Pt(111) slab, 20.6 Å thin film by PBE → electronic DOS in a window of about ±0.2 eV centered on the Fermi energy 1.939 states/eV per atom
In<sub>3</sub>GaAl<sub>2</sub>N<sub>6</sub> (space group Cm, monoclinic) by PBEsol → average volume per atom 13.1 Å3/atom
zinc-blende AlP, In atom occupying an Al lattice site (In<sub>Al</sub>), on 1 of 16 sublattice sites by PBEsol → energy of substitution 0.81 eV
YN(001) slab (space group Fm-3m, cubic), 7.2 Å thin film by PBEsol → electron affinity (EA) 2.99 eV
TiO<sub>2</sub>-II (space group Pbcn, orthorhombic), neutral Ti vacancy defect (v<sub>Ti</sub>), 24-atom host supercell, O-rich regime by PBEsol → ΔE<sub>f</sub> 6.04 eV
ordered Sn<sub>0.5</sub>Ge<sub>0.5</sub>C, neutral C vacancy defect (v<sub>C</sub>) (next to 2 Ge and 1 Sn) in a sheet, 32-atom supercell by PBEsol → calculated largest energy gap near the Fermi level 0.539 eV, calculated ε(lowest unoccupied) − ε(highest occupied) 0.368 eV
ZrVP (space group Pnma) by r2SCAN (remark: doubtful: it includes the strain energy of another functional's geometry) → E<sub>f</sub> -1.21 eV per atom
Nb<sub>2</sub>CN(11-20) slab (space group P3m1, trigonal), 9.8 Å thin film by PBEsol → electronic DOS in a window of about ±0.2 eV centered on the Fermi energy 0.571 states/eV per atom